Simulation summary

Task: estimate the DFT-PBEsol result for monoclinic BeCu$_{2}$BrCl$_{3}$ (Cm) ((010) plane strained biaxially by -2.4%, remaining dimensions unchanged).
Answer: lowest q = 0 optical phonon frequency ν$_{opt}$ (minus sign if imaginary) 55.16 cm⁻¹

Task: estimate the DFT-r2SCAN result for InGa5B2Sb8 (R3m) (-1% uniaxial strain along [11-20]).
Answer: lowest q = 0 optical phonon frequency ν$_{opt}$ (minus sign if imaginary) 24.78 cm⁻¹

Q: What does DFT-r2SCAN give for CaC2N2Se2 (C2/c)?
A: The lowest q = 0 optical phonon frequency ν$_{opt}$ (minus sign if imaginary) is 51.10 cm⁻¹.

Q: What does DFT-PBEsol give for monoclinic PbZn$_{4}$Te$_{2}$Se$_{3}$ (Cm)?
A: The lowest q = 0 optical phonon frequency ν$_{opt}$ (minus sign if imaginary) is 31.99 cm⁻¹, the relative permittivity ε$_{r}$ (electronic contribution, averaged over directions) is 9.051 and the isotropically averaged refractive index n(λ → ∞) is 3.009.

Task: estimate the DFT-PBEsol result for Cr2Zn (I4/mmm) (remark: not the ground state; doubtful).
Answer: lowest q = 0 optical phonon frequency ν$_{opt}$ (minus sign if imaginary) 88.51 cm⁻¹

Q: What does MACE-MPA-0 (machine-learned potential) give for trigonal VTiSi$_{2}$C$_{4}$ (P3m1)?
A: The lowest q = 0 optical phonon frequency ν$_{opt}$ (minus sign if imaginary) is 87.42 cm⁻¹.

Task: estimate the DFT-r2SCAN result for tetragonal Cs$_{2}$BeO$_{2}$ (I4/mmm).
Answer: lowest q = 0 optical phonon frequency ν$_{opt}$ (minus sign if imaginary) 49.86 cm⁻¹

Task: estimate the DFT-PBEsol result for monoclinic Ga$_{2}$Al$_{2}$P$_{3}$Sb (C2).
Answer: lowest q = 0 optical phonon frequency ν$_{opt}$ (minus sign if imaginary) 86.97 cm⁻¹